DFT results

## monoclinic SrCuAlTe₃ in P2₁/m
r2SCAN+rVV10 shifted to the HSE06 gap results
refractive index at long wavelengths: 3.03
electronic permittivity: 9.16
refractive index at 589 nm: 3.42
birefringence at long wavelengths: 0.246
birefringence at 589 nm: 0.532
onset of direct absorption at 1 per μm: 0.98 eV

## CaLaIr4Si4 in P4/mmm
r²SCAN results
mean Bader basin volume (Ca): 12.5 Å³
mean Bader basin volume (La): 19.8 Å³
mean Bader basin volume (Ir): 22.1 Å³
mean Bader basin volume (Si): 12.8 Å³

## orthorhombic NaCuHg₂F₈ in Cmmm
r²SCAN results
electron mass (along b): 2.5 m_e
electron mass (along a): 3.0 m_e

## monoclinic TlPuSbO₆ in Cm
r²SCAN results
volume: 17 Å³ per atom

## triclinic KLi₃GeO₄ in P1̄
r²SCAN results
mean Bader basin volume (K): 16.8 Å³
mean Bader basin volume (Li): 3.1 Å³
mean Bader basin volume (Ge): 7.9 Å³
mean Bader basin volume (O): 17.1 Å³

## Rb2Po in Fm-3m
r2SCAN shifted to the HSE06 gap + SOC results
refractive index at long wavelengths: 2.01
electronic permittivity: 4.03
refractive index at 589 nm: 2.30
onset of direct absorption at 1 per μm: 1.83 eV
computed onset above band gap: 0.19 eV
onset of direct absorption at 10 per μm: 2.79 eV

## monoclinic PbBiBS₄ in P2₁
r2SCAN+rVV10 results
electrons per atom (filled shells, Pb 6s): 1.9
band centre from the valence band top (filled shells, Pb 6s): -6.59 eV
electrons per atom (filled shells, Pb 6p): 1.5
electrons per atom (filled shells, Bi 6s): 1.9
band centre from the valence band top (filled shells, Bi 6s): -9.79 eV
electrons per atom (filled shells, Bi 6p): 2.2

## monoclinic K₂NpCl₇ in C2/c
r2SCAN+U results
computed least direct gap: 0.54 eV
computed band gap with spin-orbit coupling: 0.57 eV

## rhombohedral Zr₂CuZn₁₆ in R3m
r²SCAN results
mean interband ε2 from 800 to 2500 nm: 39

## orthorhombic TaCo₆Ga₅ in Cmmm
r²SCAN results
mean Bader charge (Ta): 1.15 e
mean Bader charge (Co): -0.40 e
mean Bader charge (Ga): 0.25 e

## monoclinic C₁₄H₁₆N₂ in P2₁/c
r2SCAN+rVV10 results
mean Bader basin volume (C): 10.4 Å³
mean Bader basin volume (H): 6.1 Å³
mean Bader basin volume (N): 13.4 Å³

## tetragonal Hf₂ZrFe₃ in P4/mmm
r²SCAN results
nearest neighbours (Hf–Fe): 2.72 Å
nearest neighbours (Zr–Fe): 2.74 Å

## triclinic C₁₂H₈S₄ in P1̄
r2SCAN+rVV10 results
electron density of states mass: 3.2 m_e
effective density of conduction states at 300 K: 1.4e+20 per cm³
distance to the next conduction band: 1.07 eV
hole mass: 5.4 m_e
hole density of states mass: 6.1 m_e
effective density of valence states at 300 K: 3.8e+20 per cm³

## orthorhombic Ti₁₂Sn₃Sb in Pmmm
r²SCAN results
states at Fermi level with spin-orbit coupling: 0.78 per eV per atom

## SrTcCl6 in R-3
HSE results
computed band gap: 3.1 eV

## monoclinic RbYBe₂F₈ in C2/m
r²SCAN results
computed band gap: 7.5 eV

## tetragonal FrLiCdS₂ in I4̄m2
r2SCAN+rVV10 results
mean Bader basin volume (Fr): 39.7 Å³
mean Bader basin volume (Li): 3.6 Å³
mean Bader basin volume (Cd): 19.8 Å³
mean Bader basin volume (S): 33.2 Å³

## cubic Ba₂PdTiO₆ in Fm3̄m
r²SCAN results
r2SCAN gap without the coupling: 0.87 eV

## cubic TaNb₂Mo in F4̄3m
r²SCAN results
remark: metallic, and in good metals electrons carry most of the heat
bulk over shear modulus: 5.41
longitudinal sound speed: 4.80 km/s
transverse sound speed: 1.85 km/s
mean sound speed: 2.10 km/s
Debye temperature: 242 K
minimum lattice thermal conductivity: 0.71 W/(m K)

## rhombohedral ScHf₃Al₈ in R3m
r²SCAN results
computed band gap: 0.0 eV

## orthorhombic MgPtIn₄ in Cmcm
r²SCAN results
colour CIELAB (L*): 88
colour CIELAB (a*): -1
colour CIELAB (b*): -1
colour CIELAB (C*): 1

## trigonal MgPdTeO₆ in P3̄1c
r²SCAN results
distance to the next valence band: 0.00 eV

## monoclinic Ba₂PdZn₂ in C2/m
r²SCAN results
resistivity times mean free path along worst axis: 31.0 ×10⁻¹⁶ Ω m²

## monoclinic Na₂Mg₃F₈ in C2/m
r²SCAN results
distance to the next valence band: 0.03 eV

## Sr3InP in C2/m
r2SCAN+rVV10 results
shear modulus: 10.5 GPa
Young's modulus: 27.3 GPa
Poisson ratio: 0.30
density: 3.69 g/cm³
hydrostatic bulk modulus: 17.6 GPa
universal anisotropy index: 5.4

## triclinic CuMg₂IrO₆ in P1
r²SCAN results
bulk modulus: 153 GPa

## trigonal LaBiSnO₆ in P3̄1c
r²SCAN results
electrons per atom (filled shells, La 5d): 1.0
band centre from the valence band top (filled shells, La 5d): -2.07 eV
electrons per atom (filled shells, La 4f): 0.2
band centre from the valence band top (filled shells, La 4f): -1.10 eV
electrons per atom (filled shells, Bi 6s): 1.0
band centre from the valence band top (filled shells, Bi 6s): -8.20 eV

## tetragonal Ga₄GeSb₂Te in I4̄2m
r2SCAN+rVV10 results
band centre from the valence band top (filled shells, Ge 4p): -2.92 eV
electrons per atom (filled shells, Sb 5s): 1.4
band centre from the valence band top (filled shells, Sb 5s): -9.63 eV
electrons per atom (filled shells, Sb 5p): 3.4
band centre from the valence band top (filled shells, Sb 5p): -2.96 eV
electrons per atom (filled shells, Te 5s): 1.6

## Rb2BaNb2O7 in C2/m
r²SCAN results
hole mass (along a): 2.6 m_e
hole mass (along b): 2.6 m_e

## monoclinic PuTaO₆ in C2/m
r²SCAN results
sizes of spin moments (with spin-orbit coupling, Pu): 1.06 μB

## orthorhombic BaNb₂O₄ in Pbcm
r2SCAN shifted to the HSE06 gap results
refractive index at 589 nm (along a): 3.24
refractive index at 589 nm (along b): 2.23
refractive index at 589 nm (along c): 3.33

## Li2S in Pnma
HSE results
computed least direct gap: 5.18 eV
computed band gap with spin-orbit coupling: 4.93 eV